DFT results

LAK on r²SCAN geometries run on a-InGaZnO4 obtained at a quenching rate of 3 K ps⁻¹, Ga atom (bonded to 5 O; 3.44 Å from the defect) at an O vacancy (charge 0; the missing O was bonded to 1 In and 2 Ga; nearest metals Ga at 1.7 Å, In at 1.9 Å, Ga at 2.4 Å, In at 3.3 Å and Ga at 3.4 Å) (remark: such values missed their lab check; a learned potential made the glass) finished: ⁷¹Ga QCC (C_Q) = -9.4 MHz